Simulation summary

formula; symmetry; system; measured; method; result
CaHe₂HfF₆; Fm3̄m, No. 225; -; -; PBEsol+U; computed smallest valence-to-conduction band gap at the same k-point 7.722 eV
GaYSc₂N₄; R3m, No. 160; -; -; hybrid DFT (HSE06); computed smallest valence-to-conduction band gap at the same k-point 2.535 eV
CuLa₂PS₅; Ima2, No. 46; -; -; HISS; computed smallest valence-to-conduction band gap at the same k-point 3.270 eV
ordered Ba₀.₂₅Sr₀.₇₅O; Pm3̄m, No. 221; -; -; hybrid DFT (HSE06); computed smallest valence-to-conduction band gap at the same k-point 3.915 eV
BaAl2SiSe6; P1; +1.2% biaxial strain in the (010) plane; -; r²SCANh; computed smallest valence-to-conduction band gap at the same k-point 3.621 eV
BiCdRbI₆; P312, No. 149; under an applied pressure of 6 GPa; -; hybrid DFT (HSE06); computed smallest valence-to-conduction band gap at the same k-point 3.254 eV
ordered Sn₀.₂₅Si₀.₇₅; R3m, No. 160; (0001) biaxial strain, ε = -1.6%; -; rSCAN; computed smallest valence-to-conduction band gap at the same k-point 0.791 eV
K2SeS; P63mc; +4.5% biaxial strain in the (0001) plane, other dimensions held; -; hybrid DFT (HSE06); computed smallest valence-to-conduction band gap at the same k-point 2.182 eV
GaYNa₂S₄; I4̄, No. 82; -; -; GW (G0W0 from PBEsol); computed smallest valence-to-conduction band gap at the same k-point 4.723 eV
ordered Al₀.₂₅Ga₀.₇₅P; P3m1, No. 156; -; -; hybrid DFT (HSE06); computed smallest valence-to-conduction band gap at the same k-point 2.289 eV
AlLuMgO₄; Imma, No. 74; -; -; DFT (PBEsol); computed smallest valence-to-conduction band gap at the same k-point 3.090 eV
AlInCu₂S₄; I4̄2m, No. 121; -; -; DFT (r2SCAN); computed smallest valence-to-conduction band gap at the same k-point 0.888 eV
Cs₄FrHBr₄; I4/m, No. 87; uniaxial [100] strain of +3%, laterally clamped; -; hybrid DFT (HSE06); "computed smallest valence-to-conduction band gap at the same k-point 3.992 eV; strain energy Es 2.442 meV per atom; uniaxial stress (+ tensile, − compressive) 0.517 GPa"
AuCs₂I; R3m, No. 160; -; -; SCAN+rVV10; computed smallest valence-to-conduction band gap at the same k-point 3.288 eV
Hf₃N₄ (hafnium(IV) nitride); R3̄m, No. 166; -; "Hf3N4 (cubic Th3P4 type, I-43d): band gap 1.8 eV (nearly direct; spectroscopy combined with theory, soft X-ray spectroscopy)"; AM05; computed smallest valence-to-conduction band gap at the same k-point 1.373 eV
Au₂Ba₄AsP; P2/m, No. 10; -; -; DFT (PBEsol); computed smallest valence-to-conduction band gap at the same k-point 0.541 eV
AlB₂P₂As; I4̄m2, No. 119; -; -; DFT (PBEsol); computed smallest valence-to-conduction band gap at the same k-point 0.558 eV
AlGaInBSb₄; I4̄, No. 82; -; -; PBE0; computed smallest valence-to-conduction band gap at the same k-point 1.576 eV
BiSrBaSbO₆; Cm, No. 8; -; -; RS-DDH; computed smallest valence-to-conduction band gap at the same k-point 4.440 eV
Al₃As₂P; P3m1, No. 156; -; -; DFT (r2SCAN); computed smallest valence-to-conduction band gap at the same k-point 2.747 eV
InAlGa₂As₃Sb; Cm, No. 8; (100) biaxial strain, ε = -1%; -; GW (G0W0 from HSE06); computed smallest valence-to-conduction band gap at the same k-point 1.289 eV
Sr3PCl3; Pm-3m; -; -; GLLB-SC; computed smallest valence-to-conduction band gap at the same k-point 3.696 eV
Al5P2AsSb2; R3m; on the lattice of Ga5P2AsSb2; -; r²SCAN+D4; computed smallest valence-to-conduction band gap at the same k-point 0.936 eV
magnesium metasilicate post-perovskite; -; +2.25% shear, axes [010] and [100]; unstrained MgSiO3 (enstatite, Pbca): band gap 8.8 eV (300 K, normal-incidence specular reflectance); TM; computed smallest valence-to-conduction band gap at the same k-point 5.166 eV